[r2SCAN] Ge4MgRh (No. 140): zz component of the Ge electric-field-gradient tensor in its principal axis system = -3.08 ×10²¹ V/m², EFG asymmetry parameter η at the Ge site = 0.99, magnitude of the Ge quadrupole coupling constant = 14.6 MHz, Ge NQR frequency ν_NQR (highest line) = 2.22 MHz
[r2SCAN] Au4In2SbSn (No. 69): zz component of the In electric-field-gradient tensor in its principal axis system = 3.88 ×10²¹ V/m², EFG asymmetry parameter η at the In site = 0.85, magnitude of the In quadrupole coupling constant = 72.5 MHz, In NQR frequency ν_NQR (highest line) = 11.3 MHz, zz component of the Sn electric-field-gradient tensor in its principal axis system = 6.07 ×10²¹ V/m², EFG asymmetry parameter η at the Sn site = 0.55
[r2SCAN] CdLiO4P (No. 33): zz component of the P electric-field-gradient tensor in its principal axis system = -1.82 ×10²¹ V/m², EFG asymmetry parameter η at the P site = 0.40
[r²SCAN+U] double perovskite Ba2MnMoO6 (No. 225): zz component of the Ba electric-field-gradient tensor in its principal axis system = 0.00 ×10²¹ V/m², zz component of the Mn electric-field-gradient tensor in its principal axis system = -0.014 ×10²¹ V/m², EFG asymmetry parameter η at the Mn site = 0.00, magnitude of the Mn quadrupole coupling constant = 0.110 MHz, Mn NQR frequency ν_NQR (highest line) = 0.033 MHz, zz component of the Mo electric-field-gradient tensor in its principal axis system = -0.03 ×10²¹ V/m²
[r2SCAN] B4Co4Sr (No. 86): zz component of the Sr electric-field-gradient tensor in its principal axis system = 12.4 ×10²¹ V/m², EFG asymmetry parameter η at the Sr site = 0.00, magnitude of the Sr quadrupole coupling constant = 91.6 MHz, Sr NQR frequency ν_NQR (highest line) = 15.3 MHz, zz component of the Co electric-field-gradient tensor in its principal axis system = 1.35 ×10²¹ V/m², EFG asymmetry parameter η at the Co site = 0.48
[r²SCAN+rVV10] C18H10F12I2N2 (No. 2): zz component of the N electric-field-gradient tensor in its principal axis system = -7.87 ×10²¹ V/m², EFG asymmetry parameter η at the N site = 0.24, magnitude of the N quadrupole coupling constant = 3.89 MHz, N NQR frequency ν_NQR (highest line) = 3.15 MHz, zz component of the I electric-field-gradient tensor in its principal axis system = 130 ×10²¹ V/m², EFG asymmetry parameter η at the I site = 0.01
[r2SCAN] Fe2MnV3 (No. 123): zz component of the Fe electric-field-gradient tensor in its principal axis system = -0.04 ×10²¹ V/m², EFG asymmetry parameter η at the Fe site = 0.00
[r²SCAN+rVV10] La6NP2S3 (No. 12): zz component of the P electric-field-gradient tensor in its principal axis system = 0.44 ×10²¹ V/m², EFG asymmetry parameter η at the P site = 0.13, zz component of the N electric-field-gradient tensor in its principal axis system = -0.80 ×10²¹ V/m², EFG asymmetry parameter η at the N site = 0.20, magnitude of the N quadrupole coupling constant = 0.396 MHz, N NQR frequency ν_NQR (highest line) = 0.316 MHz